Computed values

Formula, Symmetry, Case, Theory, Remark, Surface energy γ [J/m²], expt.
CaF2, Pmc21, "(010) surface plane, thickness t = 4.2 Å", PBEsol, -, 0.67, CaF2 (phase not stated): surface energy = 0.45 J/m² (78 K)
IrNiSi2, Pmn21, "(100) surface plane, thickness t = 7.0 Å", LDA, doubtful: it includes the strain energy of another functional's geometry, 2.51, -
In2GaAsSb2, Imm2, "(010) surface plane, thickness t = 13.5 Å", PBE, -, 0.38, -
Ta2MoCo9, R-3m, "(0001) surface plane, thickness t = 18.4 Å", SevenNet-l3i5 (machine-learned potential), -, 2.16, -
Ga2AlAs3, Imm2, "(100) surface plane, thickness t = 10.0 Å", PBE, doubtful: it includes the strain energy of another functional's geometry, 0.62, -
RuNi2Si6, I4/mmm, "(100) surface, 5.8 Å film", r2SCAN, doubtful: it includes the strain energy of another functional's geometry, 1.49, -
face-centered cubic Li, -, "(001) surface plane, thickness t = 17.2 Å", PBE, -, 0.49, -
CdZnTe2, P3m1, "(11-20) surface plane, thickness t = 4.4 Å", PBEsol, -, 0.23, -